A neutral Ge vacancy defect (site 2 of 7) in Ge7Si [Pm] (Si-rich environment, 32 atoms per supercell) was studied in MACE-MPA-0 (machine-learned potential), where its formation enthalpy equals 2.2 eV.